{"compound": "V3C2", "space_group": "C2/m, #12", "system": "without spin polarization", "method": "r²SCAN", "V/N [Å³ per atom]": 10.2}
{"compound": "Hf5Zn4", "space_group": "I4/mmm, #139", "method": "r²SCAN", "shear modulus G [GPa]": 60, "Young's modulus (Y) [GPa]": 155}
{"compound": "FeGaB", "space_group": "Cmmm, #65", "method": "r²SCAN", "density [g cm⁻³]": 6.87, "ΔE vs. competing phases [meV per atom]": 30, "cohesive energy [eV atom⁻¹]": 4.71, "N(EF) [per eV per atom]": 0.21}
{"compound": "Be4Ni3Al5O16", "space_group": "P1, #1", "system": "(0 0 1) facet", "method": "r²SCAN", "remark": "may be polar", "surface energy γ [J m⁻²]": 1.89}
{"compound": "Mg5Ta3N8", "space_group": "R-3m, #166", "method": "r²SCAN", "V/N [Å³ per atom]": 10.4}
{"compound": "Na4MgWO6", "space_group": "C2/c", "system": "(10-2) surface", "method": "r²SCAN+rVV10", "ionisation energy [eV]": 4.29}
{"compound": "Ba2Sr2BeO5", "space_group": "P-1", "method": "r²SCAN+rVV10", "ΔEf [eV atom⁻¹]": -2.93}
{"compound": "NiHf2GeTe5", "space_group": "R-3m", "method": "r²SCAN+rVV10", "V/N [Å³ per atom]": 27.1}